1. trirutile-type MgBi2O6, Te_Bi defect, 1 in 8: r2SCAN+rVV10 ΔE_sub -1.1 eV
2. Mo2Zn [P-3m1, no. 164], (10-10) face, 11.5 Å film: DFT-HSE06 DOS within ~0.2 eV of E_F 0.550 states/eV per atom